Computed values

* MoCr₄ [I4/m]: MS0 density of electronic states g(E) within roughly 0.2 eV on either side of the Fermi level 0.609 states/eV per atom